First-principles data

According to r2SCAN+rVV10, thallium indium sulfide-III has an enthalpy of formation of -0.72 eV/atom.

According to r2SCAN+rVV10, Hf₄MnBi₂ (space group I4/mcm, No. 140) has an enthalpy of formation of -0.32 eV/atom.

At the r2SCAN+rVV10 level, Ca₂CdSe₃ (space group C2/c, No. 15) shows an enthalpy of formation of -1.76 eV/atom.

At the r2SCAN meta-GGA level, CuHg₂InSe₄ (space group I4̄2m, No. 121) shows an enthalpy of formation of -0.41 eV/atom.

According to r2SCAN meta-GGA, barium hexafluoronickelate(IV) (BaNiF₆) (space group R3̄m, No. 166) has an enthalpy of formation of -2.78 eV/atom.

According to r2SCAN meta-GGA, magnesium chromate(VI) (MgCrO₄) (space group I4₁/a, No. 88) has an enthalpy of formation of -2.16 eV/atom. In experiments on MgCrO4 (phase not stated), the formation enthalpy is -321.1 kcal/mol (298 K).

At the r2SCAN+rVV10 level, thallium bismuth ditelluride (TlBiTe₂) (space group R3̄m, No. 166) shows an enthalpy of formation of -0.35 eV/atom.

At the r2SCAN meta-GGA level, V₄GaAlN₂ (space group P6̄m2, No. 187) shows an enthalpy of formation of -0.88 eV/atom.

At the DFT (PBEsol) level, Sc₃Si₅ (space group P6̄2m, No. 189) shows an enthalpy of formation of -0.72 eV/atom. Measurements on Sc3Si5 (AlB2 type, P6/mmm) find a formation enthalpy of -569 kJ/mol (298 K).

At the r2SCAN meta-GGA level, NaSr3TaO6 (space group R-3c) shows an enthalpy of formation of -3.05 eV/atom.

At the r2SCAN meta-GGA level, LiBa₁₂Au₇ (space group R3̄, No. 148) (spin-restricted) shows an enthalpy of formation of -0.55 eV/atom.

At the r2SCAN meta-GGA level, Ni2HTeO6 (space group P1) shows an enthalpy of formation of -1.03 eV/atom.